Computed values

tetragonal Cs2Au (I4/mmm, no. 139)
functional: r2SCAN, from the optical spectrum
intraband plasma frequency: 2.14 eV